First-principles data

crystal, system, functional, remark, result
one C atom on free-standing h-BN monolayer with a four-atom pore (one N plus its three neighbours removed) lined by 6 substitutional O, where the atom lands, HSE06-D3(BJ) on r2SCAN+rVV10 geometries, bonds of the sheet break open; the atom pulls one of the sheet's from its place, calculated zone-center energy gap in a periodic sheet of 68 atoms 3.34 eV
one H atom on free-standing monolayer h-BN with a Stone–Wales defect, as landed from above on the face-asymmetric relaxed defect (upper side defined), r2SCAN+rVV10, the atom heals the defect, calculated zone-center energy gap in a periodic sheet of 72 atoms 1.36 eV
"single N2 molecule + free-standing monolayer 1H-MoS2 with two V_S, one per face, at minimum separation", chemisorbed, r2SCAN+rVV10, "one such state, which may not be the lowest", calculated zone-center energy gap in a periodic sheet of 79 atoms 1.54 eV
"isolated N2 molecule on a perfect, unsupported InSe monolayer", saddle-point configuration for penetration, r2SCAN+rVV10, bonds of the sheet break open, calculated zone-center energy gap in a periodic sheet of 64 atoms 1.32 eV